Computed values

- C4H12F6N10Si (P-1): r2SCAN+rVV10 hole effective mass at 10° from the a* axis 2.1 mₑ, effective hole mass 14° away from the [01−1] direction 6.1 mₑ, effective hole mass 15° away from the [011] direction 14 mₑ
- stannite Cu2CdSnTe4: r2SCAN+rVV10 electric field gradient (EFG) Vzz at tin nuclei -1.04 ×10²¹ V/m², η of the EFG at Sn 0.00, electric field gradient (EFG) Vzz at tellurium nuclei 37.8 ×10²¹ V/m², η of the EFG at Te 0.34